wurtzite Al0.75Sc0.25N with O on 6.25% of the anion sites and compensating vacancies on 2.08% of the cation sites, (0001) film at 0% biaxial strain, one quasi-random Al35Sc12N45O3 cell, uniform polarization reversal through the layered hexagonal structure by LDA (remark: not checked against measurements) → transition-state energy for polarization switching, relative to the initial polar state 239.1 meV per formula unit, energy of the polarization-reversed state with respect to the starting state, for a fixed dopant arrangement 9.3 meV per formula unit
Pca2₁ Hf0.75Zr0.25O2 with 6.25% Ga on cation sites, compensated by vacancies on 1.56% of O sites, stress-free, one Hf23Zr7Ga2O63 SQS, homogeneous ferroelectric reversal, oxygen shifting across the cation planes via the Pbcm phase by r2SCAN (remark: not checked against measurements) → transition-state energy for polarization switching, relative to the initial polar state 159.5 meV per formula unit, energy of the polarization-reversed state with respect to the starting state, for a fixed dopant arrangement 5.3 meV per formula unit, P_sp (half the switching charge along c) 72.4 μC/cm²
polar orthorhombic (Pca21) HfO2 with Sc on 12.5% of the cation sites and Mo on 6.25% of the cation sites, stress-free, one quasi-random Hf26Sc4Mo2O64 cell, uniform polarization reversal through the tetragonal structure by r2SCAN (remark: not checked against measurements; the tetragonal structure is distorted) → transition-state energy for polarization switching, relative to the initial polar state 48.4 meV per formula unit, energy of the polarization-reversed state with respect to the starting state, for a fixed dopant arrangement 2.5 meV per formula unit, P_sp (half the switching charge along c) 47.5 μC/cm²
polar Pca2₁ HfO2 with cation-site fractions of 3.12% Sc and 3.12% V, at zero stress, one Hf30ScVO64 SQS realization, spatially uniform switching, roles of polar and spacer layers exchanged by LDA (remark: not checked against measurements; another path to the same state is lower) → transition-state energy for polarization switching, relative to the initial polar state 112.0 meV per formula unit
Sn-doped polar orthorhombic Hf0.5Zr0.5O2 (Pca2₁) with Sn on 6.25% of cation sites, (001) film, 0% biaxial strain, Hf15Zr15Sn2O64 SQS cell, homogeneous polarization switching via Pbcm with O crossing the cation planes by LDA (remark: not checked against measurements) → transition-state energy for polarization switching, relative to the initial polar state 148.8 meV per formula unit, energy of the polarization-reversed state with respect to the starting state, for a fixed dopant arrangement 0.5 meV per formula unit, P_sp (half the switching charge along c) 68.0 μC/cm²
wurtzite ZnO with Ca on 25% of the cation sites, (0001) film at 0% biaxial strain, one quasi-random Zn36Ca12O48 cell, uniform polarization reversal through the layered hexagonal structure by PBEsol (remark: not checked against measurements) → transition-state energy for polarization switching, relative to the initial polar state 165.7 meV per formula unit, energy of the polarization-reversed state with respect to the starting state, for a fixed dopant arrangement 5.0 meV per formula unit, P_sp (half the switching charge along c) 72.2 μC/cm²
wurtzite GaN alloyed with Lu at 33.3% of the cation sites, +2% biaxially strained (0001) film, disorder represented by a single Ga32Lu16N48 SQS, concerted polarization flip through the flat-layered hexagonal structure by r2SCAN (remark: not checked against measurements) → transition-state energy for polarization switching, relative to the initial polar state 255.6 meV per formula unit, energy of the polarization-reversed state with respect to the starting state, for a fixed dopant arrangement 1.3 meV per formula unit, P_sp (half the switching charge along c) 100.9 μC/cm²
wurtzite Al0.75Sc0.25N with Ca on 4.17% of the cation sites and O on 4.17% of the anion sites, stress-free, one quasi-random Al34Sc12Ca2N46O2 cell, lowest unconstrained path found for polarization reversal in 48 formula units by r2SCAN (remark: not checked against measurements) → transition-state energy for polarization switching, relative to the initial polar state 68.1 meV per formula unit
wurtzite AlN with Be on 25% of the cation sites and Ge on 25% of the cation sites, stress-free, one quasi-random Al24Be12Ge12N48 cell, uniform polarization reversal through the layered hexagonal structure by PBEsol (remark: not checked against measurements) → transition-state energy for polarization switching, relative to the initial polar state 341.7 meV per formula unit, energy of the polarization-reversed state with respect to the starting state, for a fixed dopant arrangement 7.1 meV per formula unit, P_sp (half the switching charge along c) 143.1 μC/cm²
wurtzite-structure GaN containing 4.17 at.% beryllium and 4.17 at.% tin relative to total cations, unstressed, one Ga44Be2Sn2N48 SQS, +P to −P along the lowest unconstrained path located, 48 f.u. switched by PBEsol (remark: not checked against measurements) → transition-state energy for polarization switching, relative to the initial polar state 108.6 meV per formula unit
Pca2₁ ZrO2 with 6.25% Ga on cation sites, compensated by vacancies on 1.56% of O sites, (001) film, +3% biaxial strain, Zr30Ga2O63 SQS cell, homogeneous polarization switching via Pbcm with O crossing the cation planes by HSE06 on r²SCAN+rVV10 geometries (remark: not checked against measurements; the polar phase is strongly distorted) → transition-state energy for polarization switching, relative to the initial polar state 211.7 meV per formula unit
polar Pca2₁ Hf0.5Zr0.5O2 with cation-site fractions of 6.25% Sr and 12.5% Nb, stress-free, one Hf13Zr13Nb4Sr2O64 SQS, homogeneous ferroelectric reversal, oxygen shifting across the cation planes via the Pbcm phase by r2SCAN (remark: not checked against measurements) → transition-state energy for polarization switching, relative to the initial polar state 134.0 meV per formula unit, energy of the polarization-reversed state with respect to the starting state, for a fixed dopant arrangement 0.7 meV per formula unit, P_sp (half the switching charge along c) 73.9 μC/cm²
Pca2₁ ZrO2 with 6.25% Eu on cation sites, compensated by vacancies on 1.56% of O sites, unstressed, one Zr30Eu2O63 SQS, +P to −P along the lowest unconstrained path located, 32 f.u. switched by r2SCAN (remark: not checked against measurements) → transition-state energy for polarization switching, relative to the initial polar state 15.0 meV per formula unit
wurtzite-structure Al0.75Sc0.25N containing 4.17 at.% magnesium and 4.17 at.% zirconium relative to total cations, stress-free, single Al32Sc12Zr2Mg2N48 special quasirandom structure, collective polarization reversal through the hexagonal-BN-like intermediate by r²SCAN+rVV10 (remark: not checked against measurements) → transition-state energy for polarization switching, relative to the initial polar state 89.3 meV per formula unit, energy of the polarization-reversed state with respect to the starting state, for a fixed dopant arrangement 11.9 meV per formula unit, P_sp (half the switching charge along c) 111.3 μC/cm²
Pca2₁ ZrO2 with 3.12% Zn on cation sites, compensated by vacancies on 1.56% of O sites, uniform switching with polar-spacer interchange, (111) film, ε_biax = +2%, one quasirandom Zr31ZnO63 cell by r2SCAN (remark: not checked against measurements) → transition-state energy for polarization switching, relative to the initial polar state 23.4 meV per formula unit, energy of the polarization-reversed state with respect to the starting state, for a fixed dopant arrangement 11.0 meV per formula unit, P_sp (half the switching charge along c) 40.6 μC/cm²
wurtzite-structure GaN containing 16.7 at.% zinc and 16.7 at.% hafnium relative to total cations, +2% biaxially strained (0001) film, disorder represented by a single Ga32Zn8Hf8N48 SQS, concerted polarization flip through the flat-layered hexagonal structure by r²SCAN+rVV10 (remark: not checked against measurements) → transition-state energy for polarization switching, relative to the initial polar state 284.7 meV per formula unit, energy of the polarization-reversed state with respect to the starting state, for a fixed dopant arrangement -3.3 meV per formula unit, P_sp (half the switching charge along c) 113.6 μC/cm²
wurtzite Al0.75Sc0.25N with Ca on 4.17% of the cation sites and Hf on 4.17% of the cation sites, stress-free, one quasi-random Al32Sc12Hf2Ca2N48 cell, uniform polarization reversal through the layered hexagonal structure by PBEsol (remark: not checked against measurements) → transition-state energy for polarization switching, relative to the initial polar state 70.6 meV per formula unit, energy of the polarization-reversed state with respect to the starting state, for a fixed dopant arrangement 17.2 meV per formula unit, P_sp (half the switching charge along c) 108.0 μC/cm²
Pca2₁ HfO2 with 6.25% Gd on cation sites, compensated by vacancies on 1.56% of O sites, uniform switching with polar-spacer interchange, (111) film, ε_biax = 0%, one quasirandom Hf30Gd2O63 cell by PBEsol (remark: not checked against measurements) → transition-state energy for polarization switching, relative to the initial polar state 60.9 meV per formula unit, energy of the polarization-reversed state with respect to the starting state, for a fixed dopant arrangement 18.1 meV per formula unit, P_sp (half the switching charge along c) 49.0 μC/cm²
polar orthorhombic (Pca21) HfO2 with Mg on 6.25% of the cation sites and compensating vacancies on 3.12% of the O sites, (111) film at -2% biaxial strain, one quasi-random Hf30Mg2O62 cell, uniform polarization reversal with oxygen crossing the cation planes, through Pbcm by PBEsol (remark: not checked against measurements) → transition-state energy for polarization switching, relative to the initial polar state 151.9 meV per formula unit, energy of the polarization-reversed state with respect to the starting state, for a fixed dopant arrangement 10.2 meV per formula unit, P_sp (half the switching charge along c) 68.3 μC/cm²
wurtzite-structure GaN containing 16.7 at.% magnesium and 16.7 at.% tin relative to total cations, unstressed, one Ga32Mg8Sn8N48 SQS, +P to −P along the lowest unconstrained path located, 48 f.u. switched by HSE06 on r²SCAN+rVV10 geometries (remark: not checked against measurements) → transition-state energy for polarization switching, relative to the initial polar state 95.0 meV per formula unit
Ce-doped polar orthorhombic Hf0.5Zr0.5O2 (Pca2₁) with Ce on 12.5% of cation sites, (001) epitaxial film, +2% biaxial strain, alloy modeled by one Hf14Zr14Ce4O64 SQS, polarization reversal of 32 formula units along the lowest path found without constraints by LDA (remark: not checked against measurements; the path passes a structure below both polar states) → transition-state energy for polarization switching, relative to the initial polar state 18.1 meV per formula unit
wurtzite-structure GaN containing 8.33 at.% magnesium and 8.33 at.% hafnium relative to total cations, +2% biaxially strained (0001) film, disorder represented by a single Ga40Mg4Hf4N48 SQS, concerted polarization flip through the flat-layered hexagonal structure by LDA (remark: not checked against measurements) → transition-state energy for polarization switching, relative to the initial polar state 338.5 meV per formula unit, energy of the polarization-reversed state with respect to the starting state, for a fixed dopant arrangement 2.0 meV per formula unit, P_sp (half the switching charge along c) 119.9 μC/cm²
Ce-doped polar orthorhombic ZrO2 (Pca2₁) with Ce on 12.5% of cation sites, (111) epitaxial film, +2% biaxial strain, alloy modeled by one Zr28Ce4O64 SQS, polarization reversal of 32 formula units along the lowest path found without constraints by PBEsol (remark: not checked against measurements; its saddle is one of uniform reversal) → transition-state energy for polarization switching, relative to the initial polar state 10.5 meV per formula unit
wurtzite-structure GaN containing 12.5 at.% lithium and 12.5 at.% phosphorus relative to total cations, unstressed, one Ga36Li6P6N48 SQS, +P to −P along the lowest unconstrained path located, 48 f.u. switched by LDA (remark: not checked against measurements) → transition-state energy for polarization switching, relative to the initial polar state 89.6 meV per formula unit